Computed values

hydroxylated α-cristobalite SiO₂(101) (single silanols, 4.9 OH/nm²), Hf atom (in C10H26HfN3; bonded to 3 N, and to 2 O of the surface) of the adsorbed product of the step O-Hf(NEt2)3* → O-Hf(NHEt)(NEt2)2* + CH2=CH2 (earlier: Hf(NEt2)4 binds at O-H and loses NEt2 as HNEt2), adsorbed at an areal density of 0.61/nm² by PBEsol ΔSCF on r²SCAN+rVV10 geometries (remark: not checked against measurements; the product may have lower forms; less sure for a transition metal in a compound) => core-level Hf 4f7/2 binding-energy shift (relative to Hf bonded to 4 N in gaseous Hf(NEt2)4) 0.84 eV